{"compound": "vacant Si site near the boundary between SiO2 and a Si(110) substrate", "system": "d = 8.6 Å into Si from interface 1, 4 bonded Si neighbours", "method": "TASK", "remark": "one site in one model; the same calculation in HSE06 missed its lab check", "effective U for charge state +1 [eV]": 0.29, "effective U for charge state 0 [eV]": 0.73, "effective U for charge state -1 [eV]": 0.11}
{"compound": "a Ga dangling bond (backed by two As and one O) near the interface of Al2O3 on cation-terminated In0.5Ga0.5As(001)", "system": "0.3 Å into the In0.5Ga0.5As from interface 2, the lower cation-terminated (001) face of In0.5Ga0.5As against Al2O3", "method": "TASK", "remark": "one site in one model; its depth differs with its charge; the same calculation in HSE06 failed its lab check on Si and SiC", "effective U for charge state 0 [eV]": -0.04}
{"compound": "O vacancy near the (0001)-oriented 4H-SiC/Al2O3 interface", "system": "2.2 Å deep in a-Al2O3 on C-face 4H-SiC (000-1), interface 2, 3 Al neighbours", "method": "HSE06", "remark": "one site in one model; includes a wider rearrangement of the stack; not converged with the cell's size; a lower structure may be missing; this method missed its lab check", "effective U for charge state +1 [eV]": -0.01}
{"compound": "threefold-coordinated C atom with one dangling bond and three Si neighbours, near the interface between SiO2 and 4H-SiC(11-20)", "system": "0.9 Å deep in the 4H-SiC, measured from interface 1", "method": "HISS", "remark": "one site in one model; the same calculation in HSE06 failed its lab check", "effective U for charge state 0 [eV]": 2.42}
{"compound": "self-trapped-hole peroxide state (q = +2) in a-In-Ga-Zn-O with In:Ga:Zn = 3:1:2", "system": "within a few Å of a VBM O site, initial bonds: O–Zn 1.86 Å, O–Zn 1.92 Å, O–Zn 1.96 Å", "method": "HSE06 (relaxed in HSE06)", "remark": "a learned potential made the glass; not checked against measurements, and a related check on crystals missed; one site in one model", "correlation energy U [eV]": -0.36}
{"compound": "O_i in a-InGaZnO4 (quench rate 270 K/ps)", "system": "at a site where it rests at charge 0 as a peroxide ion, with O bonded to Zn at 1.91 Å, Ga at 2.05 Å, and O bonded to Ga at 1.98 Å, Zn at 1.99 Å", "method": "HSE06", "remark": "a learned potential made the glass; not checked against measurements, and a related check on crystals missed; a single hole may be bound too weakly; one site in one model", "correlation energy U [eV]": 0.00}
{"compound": "peroxide state of self-trapped holes (charge +2) in amorphous In-Ga oxide with cation ratio In:Ga = 1:5", "system": "on atoms at most a few Å from an O site at the VB maximum, starting bond distances to Ga/Ga/In = 1.82/2.07/2.08 Å", "method": "r2SCAN", "remark": "a learned potential made the glass; not checked against measurements, and a related check on crystals missed; a single hole may be bound too weakly; one site in one model; a lower form of another sort isn't counted; the holes would rather be in the valence band", "correlation energy U [eV]": 0.24}
{"compound": "vacant O site near the junction of HfO2 with the (001) surface of Si", "system": "3.2 Å into amorphous HfO2 from interface 2, the lower (001) face of Si against HfO2, site bonded to 3 Hf", "method": "r2SCAN", "remark": "one site in one model; not converged with the cell's size; a lower structure may be missing; the same calculation in HSE06 missed its lab check", "effective U for charge state +1 [eV]": 0.79}
{"compound": "interstitial O near the a-HfO2/a-InGaZn4O7 interface", "system": "a-HfO2 side, 1.9 Å from interface 1, nearest neighbors 2 Hf and 1 O (q = +2), 4 Hf (q = -2)", "method": "TASK", "remark": "one site in one model; the same calculation in HSE06 missed its lab check", "effective U for charge state 0 [eV]": 1.07, "effective U for charge state -1 [eV]": -0.78}
{"compound": "N on O's site in amorphous In-Ga-Zn oxide (In:Ga:Zn = 1:2:1)", "system": "at an O site originally bonded to Ga at 1.84 Å, Zn at 1.88 Å, Ga at 1.88 Å", "method": "DD-PBE0", "remark": "a learned potential made the glass; not checked against measurements, and a related check on crystals missed; a single hole may be bound too weakly; one site in one model; may include the glass's own relaxation", "correlation energy U [eV]": -0.55}
{"compound": "interstitial O in amorphous In-Zn oxide (In:Zn = 5:1)", "system": "at a site where it rests at charge 0 as a peroxide ion, with O bonded to In at 2.26 Å, In at 2.33 Å, and O bonded to Zn at 2.06 Å, In at 2.29 Å, In at 2.36 Å", "method": "HSE06", "remark": "a learned potential made the glass; not checked against measurements, and a related check on crystals missed; a single hole may be bound too weakly; one site in one model", "correlation energy U [eV]": -0.70}
{"compound": "N_O in amorphous In-Ga oxide (In:Ga = 2:1)", "system": "O site, original bond lengths 1.81 Å (Ga), 2.14 Å (In), 2.28 Å (In)", "method": "HSE06 (relaxed in HSE06)", "remark": "a learned potential made the glass; not checked against measurements, and a related check on crystals missed; one site in one model", "correlation energy U [eV]": 0.63}
{"compound": "oxygen vacancy near the a-Al2O3/a-In3GaZn2O8 interface", "system": "interface 1, depth 5.2 Å into a-Al2O3, 4 aluminum neighbors", "method": "r2SCAN", "remark": "one site in one model; a nearby site is lower; a lower state of another sort isn't counted; a lower structure may be missing; the same calculation in HSE06 missed its lab check", "effective U for charge state +1 [eV]": -0.58}
{"compound": "an N vacancy near the interface of SiO2 on Si3N4", "system": "6.2 Å into the amorphous Si3N4 from interface 2, at a site bonded to 3 Si", "method": "TASK", "remark": "one site in one model; not converged with the cell's size; the same calculation in HSE06 missed its lab check", "effective U for charge state -3 [eV]": 1.14}
{"compound": "(O2)_i in a-InZnO (In:Zn = 2:1)", "system": "mean of void-adjacent sites", "method": "HISS", "remark": "a learned potential made the glass; not checked against measurements, and a related check on crystals missed", "correlation energy U [eV]": 0.47}
{"compound": "O interstitial in amorphous In-Ga-O (In:Ga = 3:1)", "system": "site with a peroxide configuration at q = 0, O–Ga = 1.90 Å and O–In = 2.24, 2.45 Å on one O, O–In = 2.18, 2.28 Å on the other", "method": "HISS", "remark": "a learned potential made the glass; not checked against measurements, and a related check on crystals missed; a single hole may be bound too weakly; one site in one model", "correlation energy U [eV]": -1.47}
{"compound": "interstitial molecular O2 in amorphous In-Ga-Zn-O with In:Ga:Zn of 4:1:1", "system": "site beside a cavity, triplet O2 when q = 0, metal-bonded through only one O, O–In bond length 2.48 Å", "method": "HSE06 (relaxed in HSE06)", "remark": "a learned potential made the glass; not checked against measurements, and a related check on crystals missed; one site in one model; includes a lasting rearrangement of the glass", "correlation energy U [eV]": 0.33}
{"compound": "interstitial O near the a-HfO2/a-SiO2 interface", "system": "1.8 Å into the amorphous HfO2 from interface 2, bonded to 4 Hf at charge +2, bonded to 2 Hf + 1 Si at charge -2", "method": "r2SCAN", "remark": "one site in one model; includes a wider rearrangement of the stack; the defect moves or rebonds away from this site; not converged with the cell's size; the same calculation in HSE06 missed its lab check", "effective U for charge state +1 [eV]": -0.41, "effective U for charge state 0 [eV]": 0.84}
{"compound": "O_i in a-In-Ga-Zn-O (In:Ga:Zn = 3:1:1)", "system": "at a site where it rests at charge 0 as a peroxide ion, with O bonded to Zn at 2.01 Å, Zn at 2.01 Å, Zn at 2.09 Å, and O bonded to Zn at 1.95 Å, In at 2.42 Å, Zn at 2.46 Å", "method": "HSE06", "remark": "a learned potential made the glass; not checked against measurements, and a related check on crystals missed; a single hole may be bound too weakly; one site in one model", "correlation energy U [eV]": -0.88}
{"compound": "N on O's site in amorphous Ga2O3", "system": "at an O site originally bonded to Ga at 1.82 Å, Ga at 1.84 Å, Ga at 1.89 Å", "method": "HSE06", "remark": "a learned potential made the glass; not checked against measurements, and a related check on crystals missed; a single hole may be bound too weakly; one site in one model", "correlation energy U [eV]": -0.50}
{"compound": "interface-adjacent H interstitial in the Al2O3/GaN(0001) heterostructure", "system": "Ga-face (0001) GaN against a-Al2O3, interface 1, 5.1 Å into the amorphous side, neighbours 1 O (charge +1) or 1 Al (charge -1)", "method": "HSE06", "remark": "one site in one model; includes a wider rearrangement of the stack; the H stays a proton, with its electrons on the stack's own atoms; this method missed its lab check", "effective U for charge state 0 [eV]": -3.80}
{"compound": "O_i in a-In-Ga-Zn-O (In:Ga:Zn = 1:3:2)", "system": "site relaxing to a peroxide at q = 0, d(O–Ga) = 1.96 Å and d(O–Zn) = 2.13 Å on the first O, d(O–Ga) = 1.94, 2.19 Å on the second", "method": "HISS", "remark": "a learned potential made the glass; not checked against measurements, and a related check on crystals missed; a single hole may be bound too weakly; one site in one model", "correlation energy U [eV]": -1.49}
{"compound": "Si dangling bond (Si₂Ge back-bonds) near the interface of HfO2/SiO2 with Si0.75Ge0.25(001) strained to the Si lattice", "system": "0.5 Å beneath interface 1 in Si0.75Ge0.25, upper (001) Si0.75Ge0.25–SiO2 interface", "method": "HSE06", "remark": "one site in one model; this method failed its lab check on Si and SiC", "effective U for charge state 0 [eV]": 0.65}
{"compound": "interstitial O in amorphous In-Ga oxide (In:Ga = 1:1)", "system": "at a site where it rests at charge 0 as a peroxide ion, with O bonded to Ga at 1.97 Å, In at 2.23 Å, In at 2.53 Å, and O bonded to Ga at 1.85 Å, In at 2.34 Å", "method": "HSE06", "remark": "a learned potential made the glass; not checked against measurements, and a related check on crystals missed; a single hole may be bound too weakly; one site in one model", "correlation energy U [eV]": -1.29}
{"compound": "O vacancy close to the GaN(1-100)/SiO2 interface", "system": "interface 2, depth 1.4 Å into a-SiO2, 2 silicon neighbors", "method": "HISS", "remark": "one site in one model; the same calculation in HSE06 missed its lab check", "effective U for charge state +1 [eV]": -0.62}
{"compound": "interstitial O in amorphous Ga-Zn oxide (Ga:Zn = 1:5)", "system": "at a site where it rests at charge 0 as a peroxide ion, with O bonded to Zn at 2.03 Å, Zn at 2.04 Å, and O bonded to Zn at 1.90 Å, Zn at 2.16 Å", "method": "r2SCAN", "remark": "a learned potential made the glass; not checked against measurements, and a related check on crystals missed; a single hole may be bound too weakly; one site in one model", "correlation energy U [eV]": 0.19}
{"compound": "interstitial H near the interface of SiO2 on Si0.75Ge0.25(110) strained to Si", "system": "5.2 Å into the amorphous SiO2 from interface 2, bonded to 1 O at charge +1, bonded to 1 Si at charge -1", "method": "HISS", "remark": "one site in one model; the same calculation in HSE06 missed its lab check", "effective U for charge state 0 [eV]": -0.93}
{"compound": "(O2)_i in a-InZnO (In:Zn = 1:3)", "system": "site beside a cavity, triplet O2 when q = 0, metal-bonded through only one O, O–Zn bond length 2.27 Å", "method": "r2SCAN", "remark": "a learned potential made the glass; not checked against measurements, and a related check on crystals missed; one site in one model; includes a lasting rearrangement of the glass", "correlation energy U [eV]": 0.57}
{"compound": "O vacancy close to the Al0.25Ga0.75N(0001)/Al2O3 interface", "system": "Al2O3/Al0.25Ga0.75N interface #1 (Ga-polar, (0001)), 4.8 Å on the amorphous Al2O3 side, bonded to 3 Al", "method": "TASK", "remark": "one site in one model; a nearby site is lower; a lower state of another sort isn't counted; not converged with the cell's size; a lower structure may be missing; the same calculation in HSE06 missed its lab check", "effective U for charge state +1 [eV]": 0.58}